Task: estimate the r²SCAN result for a native O interstitial neighboring a native O interstitial in monoclinic zirconia [P21/c, no. 14] (q = +2) (remark: such values missed their lab check).
Answer: initial-state O 1s binding-energy shift from the perfect crystal (one atom 2.9 Å from the defect's centre, the higher in value of 2 sorts there) 2.90 eV, initial-state O 1s binding-energy shift from the perfect crystal (one atom 3.0 Å from the defect's centre, the lower in value of 2 sorts there) 0.28 eV, initial-state O 1s binding-energy shift from the perfect crystal (one atom 3.0 Å from the defect's centre, the higher in value of 2 sorts there) 0.40 eV, initial-state O 1s binding-energy shift from the perfect crystal (one atom 3.9 Å from the defect's centre) 0.25 eV, initial-state O 1s binding-energy shift from the perfect crystal (one atom 4.0 Å from the defect's centre, the lower in value of 2 sorts there) 0.20 eV and initial-state O 1s binding-energy shift from the perfect crystal (one atom 4.0 Å from the defect's centre, the higher in value of 2 sorts there) 0.39 eV

Task: estimate the r²SCAN+rVV10 result for the band of the Mo-F stretch of F bonded to Mo (mixed with the bend of OH bonded to two Al; the higher in wavenumber of 2 such; one mode per cell) at the reacting site after the step O-H* + MoF6 → O-MoF5* + HF on surface-hydroxylated α-Al2O3(0001) with bridge-bonded OH at an areal density of 15.3 nm⁻² (1.4 nm² supercell) (remark: the product may have lower forms).
Answer: mean length of the stretching bonds 1.868 Å, Cartesian force constant between the bond's two atoms (along the bond) 20.8 eV/Å² and share of the named motion in the band 66 %

Task: estimate the r²SCAN+rVV10 result for the etch step *Hf + *OH + HF(g) + HF(g) → *Hf-F + HF(g) + H2O(g) (HF turning OH into H2O, with a second HF as the proton's relay) on hydroxylated monoclinic HfO2(-111), with 2.3 terminal OH, 2.3 bridging OH and 2.3 H2O per nm² (1.31 nm² cell).
Answer: zero-point correction to the reaction energy (from the separated reactants to the separated products) -0.01 eV

Task: estimate the GGA-PBEsol result for wurtzite-structure GaN with 6.25% cation-site occupancy by germanium and 2.08% charge-compensating metal-site vacancies (stress-free, Ga44Ge3N48 SQS supercell, one configuration) (remark: the same calculation in HSE06 missed its lab check).
Answer: calculated band gap (counting any defect levels) 0.7 eV

Q: What does HSE06 on r²SCAN+rVV10 geometries give for rock salt AlN with Sc on 45.8% of the cation sites (stress-free, one quasi-random Al26Sc22N48 cell) (remark: not checked against measurements)?
A: The highest filled level relative to the wurtzite phase's (aligned at the anions) is 1.02 eV and the lowest empty level relative to the wurtzite phase's (aligned at the anions) is -0.96 eV.

Task: estimate the ωB97X-D3(BJ) result for gaseous In(OiPr)3⁺ (doublet, cation of: triisopropoxoindium).
Answer: shortest In-O distance (center to ligand) 1.926 Å, longest In-O distance (center to ligand) 2.229 Å, smallest O-In-O angle 94 degrees and largest O-In-O angle 171 degrees

Task: estimate the HSE06 (partly with r²SCAN force constants) + T-matrix and Boltzmann transport result for substitutional H on the P site in zinc-blende aluminum phosphide [F-43m, no. 216] (zero net charge, vacancy-interstitial-type complex with hydrogen off-center, concentration 1x10^20 cm^-3) (remark: the same calculation in r2SCAN missed its lab check).
Answer: mean phonon-defect scattering rate (1 THz) 0.51 ns⁻¹, mean phonon-defect scattering rate (1.5 THz) 3.4 ns⁻¹, mean phonon-defect scattering rate (2 THz) 19 ns⁻¹, mean phonon-defect scattering rate (3 THz) 110 ns⁻¹, mean phonon-defect scattering rate (4 THz) 90 ns⁻¹ and mean phonon-defect scattering rate (6 THz) 100 ns⁻¹

Task: estimate the r²SCAN result for substitutional S on the O site neighboring substitutional Be on the Ga site in monoclinic gallium oxide (charge +3, at a 6-fold site of Ga and a 4-fold site of O, C1 but nearly Cs symmetry, local vibrational mode: the 3rd highest of 3) (remark: the structure may be metastable in r2SCAN; may lie within the host's longitudinal optical band).
Answer: share of the mode's kinetic energy (on the defect's Be) 0.48, share of the mode's kinetic energy (on an O 1.58 Å from the defect's Be) 0.28, share of the mode's kinetic energy (on an O 1.58 Å from the defect's S, the higher in share of 2 such) 0.05, share of the mode's kinetic energy (on the defect's S) 0.03 and share of the mode's kinetic energy (on an O 1.58 Å from the defect's S, the lower in share of 2 such) 0.02

Task: estimate the r²SCAN result for the interfacial fluorine interstitial in coincidence-matched tetragonal WSi2(110)/3C-SiC(111) with the SiC slab terminated by Si (ground-state interstitial site, one solute per 0.71 nm² of interface, 4:9 surface-cell match, rotation angle 0.2°, SiC under -1.7% and -2.5% in-plane strain) (remark: not checked against measurements; an idealized interface, with no sites tried inside the SiC).
Answer: segregation energy from an interstitial site in bulk WSi2 (negative if bound) -5.00 eV

Q: What does r²SCAN+rVV10 give for HfO2:Si (Pca2₁, Si on 6.25% of cation sites) (uniform switching with polar-spacer interchange, (111) film, ε_biax = -1%, one quasirandom Hf30Si2O64 cell) (remark: not checked against measurements; another path to the same state is lower)?
A: The switching barrier is 38.7 meV per formula unit.

Q: What does transition-state theory on rev-vdW-DF2//r²SCAN+rVV10 give for the reaction [C2H3O2]* + WCl5 → Cl* + [C2H3O2]WCl4 at a full inhibitor layer of acetic acid (bound by AcOH + NH2* → C2H3O2* + NH3; 4.3 per nm²) on a-Si3N4 with 4.3 NH2/nm² and 4.3 NH/nm² (1.16 nm² supercell, gas pressure 10 Pa) (remark: not checked against measurements; its edge-sharing tetrahedra may be unusually reactive; one patch of a glass that a learned potential made; the slab has a lower form; with estimated vibrations)?
A: The log10 of the net rate per site in s⁻¹, ignoring competing reactions (250 °C) is -4.6, the log10 of the net rate per site in s⁻¹, ignoring competing reactions (400 °C) is -3.7 and the log10 of the net rate per site in s⁻¹, ignoring competing reactions (550 °C) is -3.1.

Task: estimate the LDA result for perovskite SrTiO3 with 3 Ba for Sr in 4 formula units (lowest arrangement found, (001) film at +2% biaxial strain, space group Pmm2, pseudocubic axes a ≤ b, single domain at 0 K and fixed strain) (remark: the same calculation in r2SCAN+rVV10 missed its lab check; for one orientation of the dopants; the cell is polar, so this may be a frozen ferroelectric's response; omits the quantum motion that keeps real SrTiO3 non-polar).
Answer: lowest principal static permittivity 30.8, middle principal static permittivity 58.0 and highest principal static permittivity 98.8

Q: What does PBEsol + defect scattering theory give for substitutional Cu on the Al site in nickel monoaluminide [Pm-3m, no. 221] (remark: not checked against measurements)?
A: The residual resistivity in the dilute limit is 1.43 μΩ cm per at.%.

Task: estimate the r²SCAN + spin-orbit coupling result for Zr5Sn3 [P63/mcm, no. 193] (after r2SCAN structural relaxation).
Answer: ballistic conductance per area (across the (0001) plane) 0.313 ×10¹⁵ S/m², ballistic conductance per area (across the (10-10) plane) 0.210 ×10¹⁵ S/m², ballistic conductance per area (across the (11-20) plane) 0.213 ×10¹⁵ S/m² and ballistic conductance per area (across the (10-11) plane) 0.287 ×10¹⁵ S/m²

Q: What does LC-ωPBE-D3(BJ)/SMD//B3LYP-D4 with no outer waters give for the aqueous-phase ligand substitution step [Cu(H2O)6]²⁺ + C3H3NS ⇄ [Cu(C3H3NS)(H2O)5]²⁺ + H2O (ligand, in any protonation state: thiazole) (remark: the same calculation in ωB97M-V/SMD missed its lab check; the method's mean absolute error on like measurements is 8.8 log units)?
A: The log10 of the binding constant at 25 °C is 4.5.

Q: What does r²SCAN give for (Al,Ga):ZrO2, tetragonal P42/nmc, 6.25% Al plus 6.25% Ga cation-site substitution with compensating vacancies on 3.12% of O sites (stress-free, Zr28Al2Ga2O62 SQS supercell, one configuration) (remark: the same calculation in r2SCAN+rVV10 missed its lab check; the polar phase is strongly distorted; the tetragonal cell is distorted, and is tetragonal only on average)?
A: The energy relative to the polar Pca21 phase is -20.3 meV per formula unit.